Simulation summary

| Formula | Symmetry | Case | Functional | Result | experimental value |
|---|---|---|---|---|---|
| YAgPd₄Bi₂ | P4/mmm, No. 123 | - | MS0 | mean density of states in a window of roughly ±0.4 eV centred on EF 0.470 states/eV per atom | - |
| ordered Sn₀.₅Ge₀.₅ | P1̄, No. 2 | substitutional In impurity at the Sn site (In_Sn) (site 2 of 3), 1 in 12 | rev-vdW-DF2 | mean density of states in a window of roughly ±0.4 eV centred on EF 0.189 states/eV per atom | - |
| Nb3B2 | P4/mbm | Sc substituting for Nb (6-fold site), 1 in 18 | DFT (r2SCAN) | mean density of states in a window of roughly ±0.4 eV centred on EF 0.351 states/eV per atom | - |
| NiZnAs | P4/nmm, No. 129 | neutral Zn on the Ni site (Zn_Ni), 24-atom cell | OFR2 | mean density of states in a window of roughly ±0.4 eV centred on EF 0.373 states/eV per atom | - |
| TaMnGa₂ | P4/mmm, No. 123 | neutral Ga on the Mn site (Ga_Mn), 32-atom cell | DFT (PBEsol) | mean density of states in a window of roughly ±0.4 eV centred on EF 0.518 states/eV per atom; spin polarisation of the electronic states near the Fermi level -7.11 %; M_tot per cell 17.82 μB; maximum local spin moment 2.740 μB | - |
| Ni₃ZnSi₂ | P6/mmm, No. 191 | neutral Zn on the Si site (Zn_Si), 36-atom cell | WC | mean density of states in a window of roughly ±0.4 eV centred on EF 0.432 states/eV per atom | - |
| La₃CdO₄ | Pm3̄m, No. 221 | substitutional P impurity at the O site (P_O) (next to 6 La), 25% P | HSEsol | mean density of states in a window of roughly ±0.4 eV centred on EF 0.287 states/eV per atom | - |
| NiAs-type AlP | P63/mmc | Sb substituting for P, 1 in 18 | DFT (PBEsol) | mean density of states in a window of roughly ±0.4 eV centred on EF 0.186 states/eV per atom | - |
| Mg₃Y₃RhAgCu | P3, No. 143 | - | DFT (r2SCAN) | mean density of states in a window of roughly ±0.4 eV centred on EF 0.729 states/eV per atom | - |
| WPt9In2 | P4/mmm | Pd substituting for Pt (site 3 of 4), 1 in 18 | hybrid DFT (HSE06) | mean density of states in a window of roughly ±0.4 eV centred on EF 0.331 states/eV per atom | - |
| Mo₆PtGa | Pm3̄, No. 200 | neutral Pt vacancy (V_Pt), 32-atom cell | DFT (r2SCAN) | mean density of states in a window of roughly ±0.4 eV centred on EF 0.727 states/eV per atom | - |
| BaRhB | P4/nmm, No. 129 | substitutional Ag impurity at the Rh site (Ag_Rh), 1 in 8 | SOGGA11 | mean density of states in a window of roughly ±0.4 eV centred on EF 0.660 states/eV per atom | - |
| ordered BaMg₀.₅Zn₁.₅Al₂ | P4̄m2, No. 115 | neutral Zn vacancy (V_Zn) (5-fold site), 30-atom cell | hybrid DFT (HSE06) | mean density of states in a window of roughly ±0.4 eV centred on EF 0.430 states/eV per atom | - |
| Hf₂TaGe₆ | C222, No. 21 | neutral Ge vacancy (V_Ge) (next to 5 Ge, 4 Hf and 1 Ta), 36-atom cell | hybrid DFT (HSE06) | mean density of states in a window of roughly ±0.4 eV centred on EF 0.306 states/eV per atom | - |
| Ti₃Al₂ | R3̄m, No. 166 | - | r²SCAN+rVV10 | mean density of states in a window of roughly ±0.4 eV centred on EF 0.624 states/eV per atom; spin polarisation of the electronic states near the Fermi level -10.19 %; maximum local spin moment 0.836 μB | - |
| Ba4PdCuZn2 | P-6m2 | Ga substituting for Zn (next to 3 Pd), 1 in 8 | DFT (PBEsol) | mean density of states in a window of roughly ±0.4 eV centred on EF 0.845 states/eV per atom | - |
| Ba₂AuGa₃Ge₄ | P4̄m2, No. 115 | neutral Au on the Ga site (Au_Ga) (5-fold site), 40-atom cell | DFT (PBEsol) | mean density of states in a window of roughly ±0.4 eV centred on EF 0.327 states/eV per atom | - |
| Sc₂NbB₆ | P6/mmm, No. 191 | neutral B vacancy (V_B), 27-atom cell | MN15-L | mean density of states in a window of roughly ±0.4 eV centred on EF 0.254 states/eV per atom | - |
| Mg₂Rh₅CoB₂ | P4/mbm, No. 127 | neutral Co vacancy (V_Co), 40-atom cell | DFT (r2SCAN) | mean density of states in a window of roughly ±0.4 eV centred on EF 0.419 states/eV per atom; spin polarisation of the electronic states near the Fermi level -16.99 %; M_tot per cell 9.376 μB; maximum local spin moment 2.360 μB | - |
| MgCu2SnTe4 | P-42m | neutral Te-on-Sn antisite, 32-atom cell | HISS | mean density of states in a window of roughly ±0.4 eV centred on EF 0.048 states/eV per atom | - |
| GaAl3PSb3 | R3m | neutral Al vacancy (site 2 of 3), 32-atom cell | hybrid DFT (HSE06) | mean density of states in a window of roughly ±0.4 eV centred on EF 0.201 states/eV per atom | - |
| LuCuSi | P6₃/mmc, No. 194 | - | DFT (r2SCAN) | mean density of states in a window of roughly ±0.4 eV centred on EF 0.336 states/eV per atom | - |
| VPt₃ | Pm3̄m, No. 221 | - | HSE12s | mean density of states in a window of roughly ±0.4 eV centred on EF 0.417 states/eV per atom; spin polarisation of the electronic states near the Fermi level 27.39 %; maximum local spin moment 1.961 μB | VPt3 (phase not stated): ordered moment = 1 μB (for V, 1.7 K, atomically ordered) |
| Si₁₁C | P3m1, No. 156 | substitutional Ge impurity at the C site (Ge_C), 1 in 4 | DFT (PBEsol) | mean density of states in a window of roughly ±0.4 eV centred on EF 0.087 states/eV per atom | - |
| CsCl-type RuSi | Pm3̄m, No. 221 | - | DFT-LDA | mean density of states in a window of roughly ±0.4 eV centred on EF 0.162 states/eV per atom | - |
| Y₅Al₃C₄ | P4/mbm, No. 127 | substitutional P impurity at the C site (P_C) (next to 1 Al), 1 in 16 | HISS | mean density of states in a window of roughly ±0.4 eV centred on EF 0.212 states/eV per atom | - |
| La₈AgSn₂ | C2/m, No. 12 | - | TM | mean density of states in a window of roughly ±0.4 eV centred on EF 1.219 states/eV per atom | - |
| SnSi7C2 | Cm | - | DFT (r2SCAN) | mean density of states in a window of roughly ±0.4 eV centred on EF 0.054 states/eV per atom | - |
| YPtSi | Pnma, No. 62 | neutral Y self-interstitial (Yᵢ), 24-atom cell | HISS+SOC | mean density of states in a window of roughly ±0.4 eV centred on EF 0.291 states/eV per atom | - |
| Ti₆Mo₂AlCo₃ | Cmmm, No. 65 | - | DFT (PBEsol) | mean density of states in a window of roughly ±0.4 eV centred on EF 0.819 states/eV per atom; spin polarisation of the electronic states near the Fermi level 4.54 %; maximum local spin moment 0.392 μB; formation energy referenced to the Cmmm phases of Ti₃MoAl₂ and Ti₃MoCo₂ 43.51 meV atom⁻¹ | - |
| Ta₄W₅ | I4/mmm, No. 139 | - | HSE12s | mean density of states in a window of roughly ±0.4 eV centred on EF 0.603 states/eV per atom | - |
| GeSiC | I4₁md, No. 109 | - | r²SCAN+SOC | mean density of states in a window of roughly ±0.4 eV centred on EF 0.115 states/eV per atom | - |